Calculated properties

formula  system  functional  remark  result
lone tantalum (Ta) atom on free-standing pristine monolayer 1H-MoS2, lattice stretched 4% in both in-plane directions  saddle-point geometry for through-sheet diffusion  r²SCAN+rVV10  the highest hop lies on one face, not in the crossing  distance from the sheet's mid-plane 2.90 Å; Ta Bader charge 1.10 e; minimum Ta–S distance 2.31 Å; minimum Ta–Mo distance 3.14 Å; energy cost of deforming the sheet 0.29 eV
Cs adatom on suspended single-layer 1H-MoS2 with a single Re_Mo substitution  at its energetically most favourable site  r²SCAN+rVV10  -  distance from the sheet's mid-plane 4.39 Å; Cs Bader charge 0.91 e; minimum Cs–S distance 3.41 Å
single Pb atom on unsupported monolayer hexagonal BN with a one-ring, six-atom pore  saddle-point geometry for through-sheet diffusion  r²SCAN+rVV10  -  distance from the sheet's mid-plane 0.00 Å; Pb Bader charge 0.85 e; site-projected moment of Pb (Hirshfeld scheme) 0.00 Bohr magnetons; total spin magnetic moment 0.0 Bohr magnetons; minimum Pb–N distance 2.18 Å; energy cost of deforming the sheet 1.10 eV
one Ar atom on free-standing monolayer 1H-MoS2 with two S vacancies, one in each face and as close as they can be  translocation transition state  r²SCAN+rVV10  bonds of the sheet break open; new bonds form within the sheet  distance from the midplane of the sheet 0.02 Å; distance to the centre of the defect measured parallel to the sheet 0.77 Å; Bader charge q on the Ar atom -0.11 e; smallest separation between the guest argon and any molybdenum atom of the host sheet 2.47 Å; aperture expansion (mean in-plane nearest-neighbor displacement away from the guest) 0.77 Å; maximum displacement magnitude u_max among sheet atoms 1.62 Å
Y adatom on suspended single-layer 1H-MoS2 with a single Nb_Mo substitution  adatom at its binding site  r²SCAN+rVV10  this method missed its lab check  distance from the sheet's mid-plane 3.41 Å
one Nb atom on substrate-free monolayer 1H-MoTe2 with one vacant Mo site  adatom at its binding site  r²SCAN+rVV10  this method missed its lab check  distance from the sheet's mid-plane 2.95 Å
one Si guest atom on free-standing monolayer h-BN with a double vacancy (two neighbouring atoms removed)  where it comes down on the surface  r²SCAN+rVV10  -  distance from the midplane of the sheet 1.01 Å; Bader charge q on the Si atom 1.48 e; atomic magnetic moment of Si, integrated over the PAW sphere 0.00 Bohr magnetons; smallest separation between the guest silicon and any nitrogen atom of the host sheet 1.76 Å; maximum displacement magnitude u_max among sheet atoms 0.60 Å; net magnetic moment 0.00 Bohr magnetons